- Hf6S10TeSe, sheet, +1% biaxial strain in its plane: GLLB-SC theoretical smallest direct gap 1.653 eV
- HfTaNb2N4 (C2/m, no. 12), +2% uniaxial deformation along [100]: PET-OMat-S (machine-learned potential) average volume per atom 11 A^3/atom